DFT results

| formula | symmetry | case | functional | remark | result |
|---|---|---|---|---|---|
| MoSeTe | P$\bar{6}$m2, No. 187 | $\mathrm{P_{Se}}$, 1 in 8 | rev-vdW-DF2 | - | unit cell dimension a 3.418 Å; c-axis lattice parameter 13.29 Å; average of the 3 shortest interatomic distances from the doping site 2.439 Å; volume change per atom -1.679 % |
| ScIn$_3$Al$_2$N$_6$ | Cm, No. 8 | - | DFT-PBEsol | - | average volume per atom 13.5 A^3/atom |
| AuNaO4Sc2 | P-1 | - | DFT-PBE | - | average volume per atom 14.3 A^3/atom |
| Cs$_3$Rb$_2$Ca$_2$As$_3$ | Imm2, No. 44 | - | DFT (r2SCAN) | - | electron effective mass 0.24 m_e |
| MnS (manganese sulfide) | Fm$\bar{3}$m, No. 225 | (110) surface, 10.1 Å film | DFT (LDA) | - | total magnetic moment per atom 1.68 μB per atom |
| (11$\bar{2}$0)-oriented Li$_5$NCl$_2$ surface | R$\bar{3}$m, No. 166 | 5.4 Å film | hybrid DFT (HSE06) | - | E$_{vac}$ − E$_{VBM}$ 3.78 eV |
| (11$\bar{2}$0)-oriented Tl$_3$Br$_2$I surface | P$\bar{6}$m2, No. 187 | 9.1 Å film | DFT (r2SCAN) | doubtful: it includes the strain energy of another functional's geometry | specific surface energy 0.14 J m-2 |
| beta-Si3N4 | P63/m | (0001) surface, 5.8 Å film | HSE06@PBE | - | E$_{vac}$ − E$_{VBM}$ 7.07 eV |
| CoNi$_3$Si$_8$ | Pmmm, No. 47 | neutral $\mathrm{v_{Si}}$ (next to 1 Co and 3 Ni), 24-atom cell, from the pure elements | DFT-PBE | doubtful: it includes the strain energy of another functional's geometry | formation energy 1.27 eV |
| CsRbB$_2$C$_{14}$ | Cm, No. 8 | neutral $\mathrm{B_{i}}$, 36-atom cell, from the pure elements | PW91 | doubtful: it includes the strain energy of another functional's geometry | formation energy 5.66 eV |
| RuNiAl$_2$ | - | (110) thin film, about 10 Å thick, with Co for the outermost Al | DFT-PBE | - | total magnetic moment per atom 0.47 μB per atom |
| alpha-quartz GeO2 | P3221 | (0001) surface, 9.5 Å film | DFT (r2SCAN) | - | E$_{vac}$ − E$_{VBM}$ 8.63 eV |
| (100)-oriented Ni$_2$GeSi surface | P2$_1$, No. 4 | 4.6 Å film | DFT (LDA) | - | computed bandgap 0.00 eV |
| Janus PtSSe | - | two-dimensional crystal, 1 layer | DFT-PBE | doubtful: it includes the strain energy of another functional's geometry | enthalpy of formation -0.38 eV atom⁻¹ |
| Sn$_2$Ge$_6$S$_3$Se$_5$ | Pm, No. 6 | two-dimensional crystal, 1 layer | rSCAN | doubtful: it includes the strain energy of another functional's geometry | enthalpy of formation -0.24 eV atom⁻¹ |
| (001)-oriented α-lead fluoride surface | - | 7.6 Å film | HSE06@PBE | - | E$_{vac}$ − E$_{VBM}$ 7.43 eV |